First-principles data

formula, case, theory, remark, total spin moment in charge state 0 [Bohr magnetons], "d_min of the C atom (bond to O, q = 0) [Å]", "IAO charge of the C atom, charge state 0 [e]"
C interstitial near the SiO2/4H-SiC(1-100) interface, "1.1 Å deep in a-SiO2 from interface 1, 1 C + 1 O bonded in charge state +2, 1 O bonded in charge state -2", DFT-HSE06, one site in one model; its rebonding leaves an atom further out short of a bond, 0.00, 1.133, 0.55